Calculated properties

Within optB88-vdW//rev-vdW-DF2, the conversion of Cu(acac)2* to co-adsorbed Cu(CH3C(O)CHC(CH2)O)(acac)* and H* on Al-terminated θ-phase CuAl2(001) covered beforehand with 2.7 CH3CH(CH2)CH3 per nm² (1.83 nm² cell, acac: acetylacetonate) (remark: the same calculation in rev-vdW-DF2 missed its lab check on clean surfaces' barriers; the surface itself rearranges; the layer rearranges into a higher form than its reference, and a lower one may exist; the search may have missed a lower arrangement of the layer; the clean surface was searched harder than the layer) is found to have a transition-state destabilisation relative to the clean surface, both energies referenced to the gas (positive = less stable) of -0.15 eV.
Within optB88-vdW//rev-vdW-DF2, β-H elimination from adsorbed CpRu(CO)2(C2H5) to CpRu(CO)2(C2H4)* + H* on Ru(10-15) precovered with 4.1 C2H5/nm² (A = 1.69 nm²) (remark: the same calculation in rev-vdW-DF2 missed its lab check on clean surfaces' barriers; it binds differently on the clean surface) is found to have a transition-state destabilisation relative to the clean surface, both energies referenced to the gas (positive = less stable) of 1.23 eV.